| compound | system | theory | remark | IR intensity per cell with the field normal to the surface [km/mol] |
|---|---|---|---|---|
| α-cristobalite SiO2(101) surface with 4.9 single silanol groups per nm² | band of the scissor of CH2 bonded to C and Ru (mixed with the C-C stretch of CH2 bonded to C and Ru; antisymmetric deformation of CH3 bonded to C; 2 modes per cell) at the reacting site after the step O-H* + Ru(EtCp)(dmpd) → O-Ru(dmpd)* + EtCpH (dmpd = 2,4-dimethylpentadienyl), lateral cell size 1.6 nm² | r²SCAN+rVV10 | not checked against measurements; the product may have lower forms | 0.6 |